First-principles data

| Formula | Space group | System | Method | Calculated smallest direct gap [eV] |
|---|---|---|---|---|
| Y2Zn2AsSbO2 | P4mm, No. 99 | in the unit cell of La2Zn2AsSbO2 | HSE06 hybrid DFT | 1.058 |
| MgHg2Te3 | Imm2 | at 2 GPa | DD-RSH-CAM | 1.312 |
| HfSSe | P3m1, No. 156 | under 6 GPa pressure | HSE06+D3(BJ) | 1.634 |
| Cd6ZnS2Se5 | R3m, No. 160 | - | r²SCAN+SOC | 1.002 |
| MgTiIrAl | F-43m, No. 216 | - | HSE06 hybrid DFT | 1.845 |
| Al5AsSb4 | I-4 | at 1 GPa | HLE17 | 1.806 |
| Zn5S2SeTe2 | R3m | - | GW (G0W0 from PBEsol) | 1.199 |
| arsenopyrite-type RuSbS | - | - | DD-r²SCANH | 1.516 |
| LiCuF2 | R-3m, No. 166 | - | DD-r²SCANH | 5.771 |
| Mg3Zn3HfO8 | C2/m, No. 12 | - | HSE06 hybrid DFT | 3.799 |
| RbPBr6 | C2/m | +1.5% biaxial strain in the (001) plane | r2SCAN meta-GGA | 0.779 |
| Zn5S4Te | R3m | - | HSE06 hybrid DFT | 1.178 |